DFT results

* Co(0001) (clean surface), C atom (bonded to H and 2 C, and to Co of the surface; one of 2 alike) of intact adsorbed pyrrole, coverage 1.19 per nm²: PBEsol ΔSCF on r²SCAN+rVV10 geometries (remark: its lab check passed, but had no case like this) binding energy of the C 1s photoemission line (zero at the Fermi level, calibrated using one measured line) 284.53 eV
* Mo(110) (clean surface), C atom (in CH3O; bonded to 3 H and O) of reacted MeOH (split into CH3O (on Mo) and H (on Mo)), coverage 0.89 per nm²: r²SCAN ΔSCF on r²SCAN+rVV10 geometries (remark: other products may be lower) binding energy of the C 1s photoemission line (zero at the Fermi level, calibrated using one measured line) 286.30 eV
* Ru(0001), with a full layer of H in fcc hollows, C atom (in C2H7N, which has no bond to the surface; bonded to 3 H and N; one of 2 alike) of reacted Sn(NMe2)4 (split into C6H18N3Sn (on Ru) and C2H7N (with H from the slab, with no bond to the surface)), coverage 0.99 per nm²: RPBE ΔSCF on r²SCAN+rVV10 geometries (remark: its lab check passed, but had no case like this; other products may be lower; a charge-transfer final state, so the main line may lie higher) binding energy of the C 1s photoemission line (zero at the Fermi level, calibrated using one measured line) 285.40 eV
* bare Ir(111), C atom (bonded to 3 H and N; one of 8 alike) of intact adsorbed Ti(NMe2)4, coverage 0.98 per nm²: RPBE ΔSCF on r²SCAN+rVV10 geometries (remark: its lab check passed, but had no case like this) binding energy of the C 1s photoemission line (zero at the Fermi level, calibrated using one measured line) 285.20 eV